{"formula": "SnO2 (P42/mnm) with a substitutional iodine concentration of 1.1×10²¹ cm⁻³ (2.08% of the oxygen positions)", "case": "neutral dopants repeated periodically, r2SCAN lattice constants of the undoped host, site symmetry m (C_s), SOC neglected", "xc": "HSE06 on r²SCAN geometries", "remark": "this method missed its lab check; another form is close in energy, and other methods may prefer it; the Fermi level is uncertain", "Fermi energy referenced to the VBM [eV]": 4.212, "increase in the optical gap ΔE_g,opt [eV]": 1.577}
{"formula": "Zn2SnO4 (P4122) with 12.5% of the Zn sites occupied by In (3.1×10²¹ cm⁻³)", "case": "periodic supercell, dopant charge state q = 0, site next to 4 O, undoped r2SCAN cell parameters, site point group 2, SOC not included", "xc": "LAK on r²SCAN geometries", "remark": "the same calculation in HSE06 missed its lab check; another form is close in energy, and other methods may prefer it; the Fermi level is uncertain", "Fermi energy referenced to the VBM [eV]": 3.865, "increase in the optical gap ΔE_g,opt [eV]": 1.600}
{"formula": "BAs (F-43m) with 6.25% of the B atoms replaced by Sn (2.3×10²¹ cm⁻³)", "case": "periodic charge-neutral doping, pristine r2SCAN lattice constants, SOC not included", "xc": "LAK on r²SCAN geometries", "remark": "the same calculation in HSE06 missed its lab check; the Fermi level is uncertain", "Fermi energy referenced to the VBM [eV]": 1.892}
{"formula": "Sn-doped InSb (F-43m, 4.5×10²⁰ cm⁻³, 3.12% of In sites substituted)", "case": "neutral dopant repeated periodically, cell clamped at the dopant-free r2SCAN+rVV10 lattice, SO coupling ignored", "xc": "r2SCAN meta-GGA", "remark": "the same calculation in HSE06 missed its lab check; the Fermi level is uncertain; the sampled k-points may miss some valleys", "Fermi energy referenced to the VBM [eV]": 1.006, "increase in the optical gap ΔE_g,opt [eV]": 0.974}
{"formula": "BP (F-43m) with 6.25% of the B atoms replaced by Ge (2.7×10²¹ cm⁻³)", "case": "periodic charge-neutral doping, pristine r2SCAN lattice constants, SOC not included", "xc": "TASK on r²SCAN geometries", "remark": "the same calculation in HSE06 missed its lab check; the Fermi level is uncertain", "Fermi energy referenced to the VBM [eV]": 1.790}